Calculations on an ultrathin sheet of bismuth(III) selenide with DFT-LDA yield an E_vac − E_CBM of 5.15 eV.